[rev-vdW-DF2] 2×1-reconstructed (100) face of silicon with one hydrogen atom chemisorbed on every dimer atom, band of the skeletal bend at Si bonded to C, two O and Si (mixed with the skeletal bend at CH2 bonded to two C; the lower in wavenumber of 2 such; one mode per cell) at the reacting site after the step Si-H* + Si(nPr)(OMe)3 → Si-Si(nPr)(OMe)2* + MeOH, simulation cell of 1.2 nm² (remark: not checked against measurements; the product may have lower forms; less sure, as it couples to atoms that were held): infrared band strength per cell for out-of-plane polarisation = 0.1 km/mol
[r2SCAN] O at an interstitial site in a-In2O3, where at net charge 0 the defect is a peroxide dumbbell, its two O ends bound to In at 2.22/2.28/2.34 Å and 2.15/2.51 Å respectively (remark: a learned potential made the glass; not checked against measurements, and a related check on crystals missed; a single hole may be bound too weakly; one site in one model): (1-/0) charge transition level below the CBM = 0.08 eV, (2-/1-) charge transition level below the CBM = 0.41 eV, (1-/0) charge transition level above the VBM = 1.02 eV, (2-/1-) charge transition level above the VBM = 0.68 eV
[rev-vdW-DF2] MoI3 adsorbed on Si-terminated hexagonal MoSi2(10-11) (remark: the surface itself rearranges; some starts fell apart, so it may be short-lived): d(Mo_ads–Si_surf), shortest = 2.35 Å, shortest molybdenum-molybdenum bond from adsorbate to surface = 2.76 Å, d(I_ads–Si_surf), shortest = 2.71 Å, d(I_ads–Mo_surf), shortest = 2.88 Å, largest Mo-I bond length inside the adsorbate = 2.92 Å
[optB88-vdW//rev-vdW-DF2] the reaction COH* → CO* + H* on Co(0001) (remark: not checked against measurements): ΔE_rxn (species adsorbed separately) = -0.90 eV
[r2SCAN] MnP-type NiSi(010) roughened by a half-monolayer strip of its own atoms between two straight steps, step-step distance approx. 11.1 Å, in-plane cell area 114 Å² (remark: not checked against measurements; the bare face reconstructs in this cell): share of surface-reflected electrons that conserve k∥ = 0.30, fraction of electrons reflected into a different band = 0.39
[r2SCAN] amorphous In-Ga-Zn oxide (In:Ga:Zn = 1:1:2), O atom (bonded to 2 In and 1 Zn; to 2 In and 2 Zn without the defect; 2.80 Å from the defect) at an O vacancy holding two H (charge 0; as two H on metals; the missing O was bonded to 1 In, 1 Ga and 2 Zn; nearest metals In at 1.9 Å, Zn at 2.4 Å, Zn at 2.4 Å, Ga at 2.7 Å and Zn at 3.4 Å) (remark: such values missed their lab check; a learned potential made the glass; includes a lasting rearrangement of the glass): oxygen-17 quadrupolar coupling C_Q = 3.48 MHz, electric-field-gradient (EFG) asymmetry η = 0.89
[r2SCAN+rVV10] SiH4 adsorbed on hydroxylated β-Ga2O3(010), with 5.8 terminal OH and 5.8 bridging OH per nm², coverage 0.73 per nm², intact: q_ads (Bader, net) = 0.03 e, vacuum energy level shift on adsorption = -0.08 eV
[r2SCAN] 4H-silicon carbide, vacancy–vacancy defect pair (VC–VSi), hexagonal (h) Si site and quasicubic (k) C site, spin moment 2 μB (q = 0) and 1 μB (q = -1), metastable at q = -1 (remark: the spin is unsure; such values missed their lab check): Franck–Condon shift dFC in charge state 0, from the geometry of charge state -1 = 0.29 eV, HR factor, q = 0, starting at the q = -1 geometry = 4.9, effective mode energy in charge state 0, one-dimensional 0/-1 configuration coordinate = 49 meV, Franck–Condon shift dFC in charge state -1, from the geometry of charge state 0 = 0.30 eV, HR factor, q = -1, starting at the q = 0 geometry = 4.7, effective mode energy in charge state -1, one-dimensional 0/-1 configuration coordinate = 53 meV
[PBEsol] Σ11 (113)[1-10] symmetric tilt grain boundary in rock-salt TiC (remark: not checked against measurements): work of separation per unit area = 5.11 J/m2
[binary-encounter-Bethe (BEB) theory on Hartree-Fock orbitals with an ωB97M-V threshold] gaseous NiHI, name: hydridoiodonickel (remark: not checked against measurements; Hartree-Fock's electronic state may differ from DFT's): peak electron-impact TICS = 9.08 Å², E(σ_max) for electron-impact ionization = 57 eV
[r2SCAN+rVV10] rutile TiO2 supercell (8 formula units) containing 1 interstitial H plus 1 Lu substituting for Ti, lowest in energy of the arrangements tried, cell shape and volume relaxed, space group P1 (remark: not checked against measurements; 4f levels left out): O contribution to the valence band maximum = 0.97, fractional contribution of titanium to the conduction band edge = 0.95
[PBEsol on r2SCAN geometries] GaAs (F-43m), slip by 1/2[1-10] on (111), in the shuffle set, with 2×10²⁰ free electrons per cm³ (remark: not checked against measurements): unstable stacking fault energy γ_usf with in-plane relaxation also allowed = 992 mJ/m²
[DD-PBE0 on HSE06 geometries] theta-aluminum oxide, vacant oxygen site (VO), charge -1, spin 1/2, on the O site with 3 Al at a mean 1.79 Å, about Cs symmetry, nucleus: O with 4 Al at 1.79 to 2.07 Å, 2.07 Å from the atom with the most spin, mean of 2 alike: ¹⁷O hyperfine coupling (Axx + Ayy + Azz)/3 = -43.6 MHz, ¹⁷O dipolar hyperfine coupling T (A∥ = a_iso + 2T) = -3.50 MHz, nuclear quadrupole coupling constant of ¹⁷O = -1.17 MHz, N↑ − N↓ in the atom's Voronoi cell = 0.032 electrons
[vdW-DF2] ZnMe2 adsorbed on bare NiAl(110), adsorbed as the whole molecule, 1.08 per square nanometre (remark: the same calculation in r2SCAN+rVV10 missed its lab check; at best metastable, as a reacted form is lower in r2SCAN+rVV10): adsorbate binding energy Eb (more negative = stronger binding) = -0.31 eV
[transition-state theory with Eckart tunneling on PBE0-D3(BJ)//ωB97X-D3(BJ)] exchange reaction IrCl(CO)3(g) + Zn(C2H5)2(g) → Ir(C2H5)(CO)3(g) + Zn(C2H5)Cl(g) (remark: not checked against measurements; overstated, as the saddle lies below the reactants): log₁₀[k∞(100 °C)/(cm³ molec⁻¹ s⁻¹)] = -14.2, log₁₀[k∞(200 °C)/(cm³ molec⁻¹ s⁻¹)] = -14.6, log₁₀[k∞(300 °C)/(cm³ molec⁻¹ s⁻¹)] = -14.8, log₁₀[k∞(400 °C)/(cm³ molec⁻¹ s⁻¹)] = -15.0
[scalar-relativistic r2SCAN] pair of neutral Mg and V atoms in vacuum, lowest-lying state found, central collision (b = 0), energy in the centre-of-mass frame (remark: not checked against measurements): minimum internuclear distance at a collision energy of 300 eV = 0.630 Å, minimum internuclear distance at a collision energy of 1000 eV = 0.4207 Å, minimum internuclear distance at a collision energy of 3000 eV = 0.2681 Å
[rev-vdW-DF2] K single atom + V_S(top) + V_S(bottom), same column, in free-standing 1H-NbS2 monolayer (remark: not checked against measurements): activation energy for penetration of the sheet from the site where it lands = 4.02 eV
[harmonic transition-state theory on RPBE//rev-vdW-DF2] Co(CO)3(NO)(a) → Co(CO)2(NO)(a) + CO(a) at the Si-terminated CoSi2(111) surface (remark: the saddle is mainly another motion than the bond's breaking; a reactant or product has no intact minimum; the reactant is unbound in this method, so this means little): log10(k1/s⁻¹), forward step, T = 200 °C = 2.5, log10(k1/s⁻¹), forward step, T = 300 °C = 4.2, log10(k1/s⁻¹), forward step, T = 400 °C = 5.4
[rev-vdW-DF2] β-phase Si3N4 (0001) surface with areal densities of 6.0 NH2/nm² and 6.0 NH/nm², band of the antisymmetric N-H stretch of NH2 bonded to Si (2 modes per cell) at the reacting site after the step N-H* + Hf(NMe2)4 → N-Hf(NMe2)3* + HNMe2, simulation cell of 1.5 nm² (remark: not checked against measurements; the product may have lower forms): infrared band strength per cell for out-of-plane polarisation = 1.0 km/mol
[transition-state theory on rev-vdW-DF2//r2SCAN+rVV10] bare Ru(0001), reaction phenol → OPh* + H* (by O-H scission), 1.01 nm² cell, gas at 10 Pa (remark: this method missed its lab check on sticking probabilities): log10 of the site-normalized net reaction rate in s⁻¹ at 150 °C, with competing channels neglected = 4.4, log10 of the site-normalized net reaction rate in s⁻¹ at 250 °C, with competing channels neglected = 4.4, log10 of the site-normalized net reaction rate in s⁻¹ at 350 °C, with competing channels neglected = 4.3, log10 of the site-normalized net reaction rate in s⁻¹ at 450 °C, with competing channels neglected = 4.3
[r2SCAN] amorphous phase of InGaZnO4 (270 K/ps quench), Zn atom (neighbours O at 2.06, 2.08, 2.26 and 2.31 Å; H at 1.67 Å; nearest metal Zn at 3.14 Å; 1.67 Å from the defect) at an O vacancy holding two H (charge 0; as two H on metals; the missing O was bonded to 2 In and 2 Zn; nearest metals Zn at 1.8 Å, Zn at 2.0 Å, In at 2.2 Å, Ga at 3.4 Å and Ga at 3.5 Å) (remark: not checked against measurements; a learned potential made the glass; includes a lasting rearrangement of the glass; with the core hole its sign may differ): initial-state Zn 1s core-level binding energy shift relative to the Zn average in the defect-free film = 0.50 eV, ΔEB(Zn 1s, initial state) with respect to the same site in the defect-free cell = 0.45 eV
[r2SCAN] tantalum monocarbide (Fm-3m), (111) cleavage, cleaved between atomic layers 1.29 Å apart, one surface C-terminated and the other Ta-terminated: traction at a rigid opening displacement of 1.05 Å = 59.4 GPa, traction at a rigid opening displacement of 1.4 Å = 40.3 GPa, traction at a rigid opening displacement of 1.9 Å = 18.6 GPa, traction at a rigid opening displacement of 2.6 Å = 6.02 GPa, traction at a rigid opening displacement of 3.6 Å = 1.30 GPa
[r2SCAN+rVV10] Si0.5Ge0.5(100)-(2×1) with one F per dimer atom, etch step H(g) → H (on the site's own Si), with the surface's Ge-Si parted (the first reaction of H• near the Si-Ge dimer bond of (*Ge)2(*GeF)SiF), 1.22 nm² cell, Si site starting with one 1.59 Å bond to F and 2.38, 2.39 and 2.46 Å bonds to Ge (remark: its electronic state is in doubt; one random arrangement of the alloy): ZPE correction to the reaction energy (separated reactants → product) = 0.20 eV
[scalar-relativistic r2SCAN] pair of neutral O and Sr atoms in vacuum, lowest electronic state identified: HOMO energy at 0.45 Å = -4.39 eV, HOMO energy at 0.5 Å = -2.82 eV, HOMO energy at 0.6 Å = -3.65 eV, HOMO energy at 0.7 Å = -3.28 eV, HOMO energy at 0.8 Å = -2.99 eV, HOMO energy at 0.9 Å = -2.84 eV